Within BEEF-vdW, orthorhombic Al2 Cu7 Pd2 Sn1 in #44 (remark: doubtful: it includes the strain energy of another functional's geometry) is found to have a formation enthalpy of -0.21 eV per atom.

rhombohedral Lu1 Po2 Tl1 in #166 was studied in DFT (PBEsol), where its formation enthalpy equals -0.70 eV per atom.